BH2OC(CH3)(CHC(CH3)(O)) adsorbed on Rh(211) by rev-vdW-DF2 (remark: some starts fell apart, so it may be short-lived) → smallest bond length between B of the adsorbate and Rh of the surface 2.10 Å, smallest bond length between H of the adsorbate and Rh of the surface 1.65 Å, smallest bond length between C of the adsorbate and Rh of the surface 2.13 Å, smallest bond length between O of the adsorbate and Rh of the surface 2.14 Å, longest boron-hydrogen bond length in the adsorbate 1.52 Å, d(B–O) in the adsorbate 1.36 Å